First-principles data

aqueous cleavage of the In-O bond of In(OH)2(H2O)-OZn(OH)(H2O)2 (a cluster model of an oxide of In, Ga, Zn or Sn, such as IGZO or ITO) by water, hydrolytic cleavage in neat water with 3 additional explicit waters / ωB97M-V/C-PCM//B3LYP-D4 (remark: this method missed its lab check; the change with temperature is unreliable; the metal has fewer neighbors than in many solids, so may react far more easily than its film; the metal may hold too few waters; ωB97M-V's barriers on metals are below measured ones; forms with a further bridge, which can be much lower, were left out) / log10 of the Eyring rate per bond in s⁻¹ (80 °C, in pure water): 5.8 / log10 of the Eyring rate per bond in s⁻¹ (160 °C, in pure water): 7.1
Hf–O bond cleavage by HF in the hafnium silicate cluster model Hf(OH)3-OSi(OH)3 in aqueous solution, 3 additional explicit water molecules, 1 M etchant, pathway in which the metal first binds the incoming group / LC-ωPBE-D3(BJ)/SMD//B3LYP-D4 (remark: this method missed its lab check; the change with temperature is unreliable; the metal has fewer neighbors than in many solids, so may react far more easily than its film; the metal may hold too few waters; ωB97M-V's barriers on metals are below measured ones; forms with a further bridge, which can be much lower, were left out) / log10 of the Eyring rate per bond in s⁻¹ (80 °C, 1 mol/L of etchant): 3.8
hydrolytic Zr–N bond cleavage with H3O⁺ in acidic aqueous solution (oxidised zirconium nitride surface modelled as a ZrF3-NHZr(OH)3 cluster), microsolvated by 3 additional H2O, c(etchant) = 1 mol/L, bond hydrolysis / r2SCAN-D4/SMD//B3LYP-D4 (remark: this method missed its lab check; the change with temperature is unreliable; the metal has fewer neighbors than in many solids, so may react far more easily than its film; the metal may hold too few waters; ωB97M-V's barriers on metals are below measured ones; forms with a further bridge, which can be much lower, were left out) / log10 of the Eyring rate per bond in s⁻¹ (80 °C, 1 mol/L of etchant): 5.0 / log10 of the Eyring rate per bond in s⁻¹ (160 °C, 1 mol/L of etchant): 6.5
rupture of the Ge–H bond of the Ge model cluster Ge(GeH3)F2–H by HF(aq), with 3 extra explicit water molecules and 1 M etchant, via an associative route / LC-ωPBE-D3(BJ)/SMD//B3LYP-D4 (remark: this method missed its lab check; the change with temperature is unreliable; ωB97M-V's barriers for Ge and SiGe are far above those from measured etch rates) / log10 of the Eyring rate per bond in s⁻¹ (80 °C, 1 mol/L of etchant): -6.9
Si–N bond scission by H3PO4 in water for the SiH2(NH2)–NHSiH3 cluster model of H-rich SiN_x or polysilazane, with 3 extra explicit water molecules and 1 M etchant, via an associative route / r2SCAN-D4/SMD//B3LYP-D4 (remark: this method missed its lab check; the change with temperature is unreliable; probably overstates the barrier, as another protonated group would leave first; ωB97M-V's Si-N barriers are far below those from measured etch rates) / log10 of the Eyring rate per bond in s⁻¹ (80 °C, 1 mol/L of etchant): 8.7 / log10 of the Eyring rate per bond in s⁻¹ (160 °C, 1 mol/L of etchant): 9.1
Ti–O bond cleavage in TiF3-OTi(OH)3 (a cluster model of TiO2) by OH⁻ in aqueous solution, microsolvated by 3 additional H2O, c(etchant) = 1 mol/L, bond hydrolysis / ωB97M-V/C-PCM//B3LYP-D4 (remark: this method missed its lab check; the change with temperature is unreliable; the metal has fewer neighbors than in many solids, so may react far more easily than its film; the metal may hold too few waters; ωB97M-V's barriers on metals are below measured ones; forms with a further bridge, which can be much lower, were left out) / log10 of the Eyring rate per bond in s⁻¹ (80 °C, 1 mol/L of etchant): 7.3
wet-etch step in which aqueous F⁻ breaks the Ge-Si bond of the SiGe cluster model GeH(SiH3)F-SiH3, with 3 extra explicit water molecules and 1 M etchant, via an associative route / PBE0-D3(BJ)/SMD//B3LYP-D4 (remark: this method missed its lab check; the change with temperature is unreliable; ωB97M-V's barriers for Ge and SiGe are far above those from measured etch rates) / log10 of the Eyring rate per bond in s⁻¹ (80 °C, 1 mol/L of etchant): -10.6
aqueous cleavage of the Si-O bond of Si(OH)-O at a bridgehead of the cage Si(OSiH2O)3SiH (a cluster model of SiO2) by HF with H3O⁺, 3 extra explicit H2O, [preassociated etchant] = 1 M, associative mechanism / ωB97M-V/C-PCM//B3LYP-D4 (remark: this method missed its lab check; the change with temperature is unreliable) / log10 of the Eyring rate per bond in s⁻¹ (80 °C, 1 mol/L of preassociated etchant): -1.1
acid-hydrolytic rupture of the Si–N linkage of Si(OH)3-NH2 (a molecular model of silicon nitride) by H3O⁺ in aqueous media, 1 further explicit water, etchant at 1 mol/L, associative path / r2SCAN-D4/SMD//B3LYP-D4 (remark: this method missed its lab check; the change with temperature is unreliable; with so few waters the separated reactants lie too high, so the etchant seems too reactive; ωB97M-V's Si-N barriers are far below those from measured etch rates) / log10 of the Eyring rate per bond in s⁻¹ (80 °C, 1 mol/L of etchant): 7.6 / log10 of the Eyring rate per bond in s⁻¹ (160 °C, 1 mol/L of etchant): 8.7
the aqueous cleavage of the Ge-Ge bond of GeH(GeH3)2-GeH3 (a cluster model of germanium) by water, 3 further explicit waters, in pure water, direct path with no adduct / LC-ωPBE-D3(BJ)/SMD//B3LYP-D4 (remark: this method missed its lab check; the change with temperature is unreliable; rough, as its top isn't a saddle; ωB97M-V's barriers for Ge and SiGe are far above those from measured etch rates) / log10 of the Eyring rate per bond in s⁻¹ (80 °C, in pure water): -16.4 / log10 of the Eyring rate per bond in s⁻¹ (160 °C, in pure water): -12.3
water-induced Si–N bond scission in aqueous Si(OH)3-NHBH2 (a molecular model of SiBN), associative pathway in pure water, 3 extra explicit H2O / LC-ωPBE-D3(BJ)/SMD//B3LYP-D4 (remark: this method missed its lab check; the change with temperature is unreliable; ωB97M-V's Si-N barriers are far below those from measured etch rates) / log10 of the Eyring rate per bond in s⁻¹ (80 °C, in pure water): -4.8 / log10 of the Eyring rate per bond in s⁻¹ (160 °C, in pure water): -3.2
aqueous cleavage of the Si-O bond of SiF3-OSO2OH (a cluster model of SiO2 in sulfuric acid) by HF, with 3 extra explicit water molecules and 1 M etchant, via an associative route / LC-ωPBE-D3(BJ)/SMD//B3LYP-D4 (remark: this method missed its lab check; the change with temperature is unreliable) / log10 of the Eyring rate per bond in s⁻¹ (80 °C, 1 mol/L of etchant): 9.6
H3PO4-promoted aqueous-phase hydrolysis of the Si-N linkage in the Si(CH2SiH3)(OH)2-NHSiH3 cluster representing SiCN, with 3 extra explicit water molecules and 1 M etchant, via an associative route / LC-ωPBE-D3(BJ)/SMD//B3LYP-D4 (remark: this method missed its lab check; the change with temperature is unreliable; ωB97M-V's Si-N barriers are far below those from measured etch rates) / log10 of the Eyring rate per bond in s⁻¹ (80 °C, 1 mol/L of etchant): 4.8 / log10 of the Eyring rate per bond in s⁻¹ (160 °C, 1 mol/L of etchant): 4.3
aqueous cleavage of the Ge-S bond of Ge(OH)3-SGeH3 (a cluster model of sulfur-passivated germanium) by OH⁻, with 3 extra explicit water molecules and 1 M etchant, via an associative route / r2SCAN-D4/SMD//B3LYP-D4 (remark: this method missed its lab check; the change with temperature is unreliable) / log10 of the Eyring rate per bond in s⁻¹ (80 °C, 1 mol/L of etchant): 6.2
aqueous cleavage of the Zn-O bond of Zn(OH)(H2O)2-OZn(OH)(H2O)2 (a cluster model of an oxide of In, Ga, Zn or Sn, such as IGZO or ITO) by NH2OH (by its O), 3 additional explicit water molecules, 1 M etchant, pathway in which the metal first binds the incoming group / PBE0-D3(BJ)/SMD//B3LYP-D4 (remark: this method missed its lab check; the change with temperature is unreliable; the metal has fewer neighbors than in many solids, so may react far more easily than its film; the metal may hold too few waters; ωB97M-V's barriers on metals are below measured ones; forms with a further bridge, which can be much lower, were left out) / log10 of the Eyring rate per bond in s⁻¹ (80 °C, 1 mol/L of etchant): 6.1
Ge(SiH3)F2-SiH3 + CH3C(O)OOH reaction in water (Ge-Si bond oxidation, cluster model of SiGe), 3 more waters included explicitly, 1 mol dm⁻³ etchant, oxidation proceeds stepwise / PBE0-D3(BJ)/SMD//B3LYP-D4 (remark: this method missed its lab check; the change with temperature is unreliable; ωB97M-V's barriers for Ge and SiGe are far above those from measured etch rates) / log10 of the Eyring rate per bond in s⁻¹ (80 °C, 1 mol/L of etchant): 1.5